First-principles data

| compound | space group | system | functional | remark | result |
|---|---|---|---|---|---|
| Ca3Ga2O6 | P21/c | - | DFT-HSE06 | - | magnetization M 0.00 μ_B/atom |
| Ca4In2O(001) surface | I41/amd | - | r²SCAN+rVV10 | - | work function Φ 3.32 eV |
| KBaBiWO6 | F-43m | - | DFT-HSE06 | - | calculated band gap 2.98 eV |
| C6H14O4N4S | C2/c | - | DFT-HSE06 | - | calculated band gap 6.43 eV |
| BaOsGa3(110) surface | Pm-3m | - | DFT-PBEsol | - | work function Φ 3.86 eV |
| ordered Sn0.75Ge0.25O2 | Immm | selenium in an interstitial position | the study of a defect (r²SCAN, against HSE06's band edges) | - | E_f(defect) at EF = (EV + EC)/2 for the most favorable chemical potentials 3.25 eV; formation energy of the interstitial with the Fermi level at midgap, referenced to the pure element 3.25 eV |
| 6H-perovskite Ba3ZrIr2O9 | - | - | DFT-r2SCAN | - | bulk modulus B 153 GPa |
| Cu8PdB8C31N32 | P1 | - | DFT-r2SCAN | - | calculated band gap 1.89 eV |
| PtGeTe | P213 | - | r²SCAN+rVV10 | - | heat of formation -0.49 eV per atom |
| Sc4RhCu3 | Im-3m | - | DFT-r2SCAN | - | mean atomic volume 16.9 Å3/atom |
| AgInTeSe(110) surface | I212121 | - | r²SCAN+rVV10 | - | electron affinity (semilocal DFT) 4.86 eV; semilocal IP 5.40 eV |
| Ca2V3O8 | C2/m | - | r²SCAN+rVV10 | the magnetic order is undecided | magnetization M 0.23 μ_B/atom |
| Hg3In2Te6 | C2 | - | r²SCAN+rVV10 | - | heat of formation -0.30 eV per atom |
| Pb8Ge7RuF48 | P-1 | - | PBE0 | - | mean atomic volume 16.1 Å3/atom |
| holmium dititanate pyrochlore | - | - | DFT-r2SCAN | - | mean atomic volume 11.6 Å3/atom |
| Rb2K2OBr2 | I4/mmm | - | r²SCAN+rVV10 | - | mean atomic volume 32.2 Å3/atom |